Simulation summary

r2SCAN molecular dynamics predicts that the recoil ejection of F from the surface of bare p(2×2) buckled-dimer (100) surface of silicon modified by adding 3.4 fluorine atoms per square nanometer (primary knock-on atom F in the topmost position, 1 F–Si bond to the slab, directed along the normal toward vacuum, 1.18 nm² cell, 0 K) (remark: not checked against measurements) has an outward kinetic energy left to the F once it has escaped (estimated after a recoil of 6.846 eV) of 0.18 eV and an outward kinetic energy left to the F once it has escaped (estimated after a recoil of 8.344 eV) of 1.97 eV.